{"formula": "Ta0.6Zr0.4O2.3–GaN interface", "xc": "dielectric-dependent PBE0", "remark": "a learned potential made the glass", "theoretical insulator gap [eV]": 5.486}
{"formula": "I4/mmm In(101) on Fd-3m ZnFe2O4(111)", "xc": "r2SCAN+rVV10", "shortest distance across [Å]": 2.14, "interface dipole [eV]": -1.20}
{"formula": "phosphorus substituted for germanium or silicon at the interface between SiO2 and the Si0.75Ge0.25(001) substrate", "case": "0.83·10¹⁴ at./cm²", "xc": "DFT-r2SCAN", "remark": "a nearly equal site gives another shift; an idealized interface; this method failed its lab check", "segregation energy (from the interior of Si0.75Ge0.25) [eV]": -0.16}
{"formula": "TeO2(110)/LuNbO4(010) heterostructure", "xc": "r2SCAN+rVV10 with HSE06 band edges", "valence offset (film less substrate) [eV]": 1.20, "conduction offset (film less substrate) [eV]": 0.12}
{"formula": "Si2Ta2O9–GaAs interface", "xc": "r2SCAN with hybrid band edges", "remark": "a learned potential made the glass; this method failed its lab check", "electron barrier [eV]": 1.597, "hole barrier [eV]": 3.928}
{"formula": "P4/mmm TiAlN2(001) [rock salt (100)] on I-42d CuBS2(101)", "xc": "r2SCAN+rVV10", "remark": "this method failed a lab check: work of separation", "work of separation [J/m²]": 1.46}
{"formula": "CaSi2/H-terminated diamond(110)", "xc": "r2SCAN with HSE06 band edges", "remark": "this method failed its lab check", "electron barrier [eV]": 4.32, "hole barrier [eV]": 0.98}
{"formula": "In0.1875Al0.625Ga0.1875As/MgS0.875Te0.125 on In0.5Ga0.5P(110)", "xc": "HSE06 + spin-orbit coupling", "remark": "this method failed a lab check: barrier for electrons", "electron barrier from the first layer into the second [eV]": 0.218}